{"compound": "CaSrTe4(100) surface", "space_group": "P4/nbm, no. 125", "system": "t_film = 6.8 Å", "method": "HSE06", "electron affinity (EA) [eV]": 3.7}
{"compound": "Pb2FeBiO6", "space_group": "C2/m", "system": "(010) surface, 8.5 Å film", "method": "LDA", "remark": "not the ground state", "electron affinity (EA) [eV]": 5.2}
{"compound": "CaI6Sr2", "system": "neutral I monovacancy (next to 3 Sr) in a sheet, 45-atom host supercell", "method": "r²SCAN", "remark": "doubtful", "electron affinity (EA) [eV]": 2.8}
{"compound": "BaClNSr(11-20) surface", "space_group": "R3m, no. 160", "system": "t_film = 7.9 Å", "method": "r2SCAN+D4+SOC", "electron affinity (EA) [eV]": 1.1}
{"compound": "Ca2SrTe3(010) surface", "space_group": "Immm, no. 71", "system": "t_film = 12.8 Å", "method": "r²SCAN", "electron affinity (EA) [eV]": 2.6}
{"compound": "AlIn4N5(010) surface", "space_group": "Cm, no. 8", "system": "t_film = 6.9 Å", "method": "HISS", "electron affinity (EA) [eV]": 4.1}
{"compound": "Hf2N2Se", "space_group": "P63/mmc", "system": "(11-20) surface, 3.6 Å film", "method": "HISS", "electron affinity (EA) [eV]": 4.1}
{"compound": "Pb3CdSnTe5", "space_group": "Cm", "system": "(010) surface, 6.7 Å film", "method": "HISS", "electron affinity (EA) [eV]": 4.2}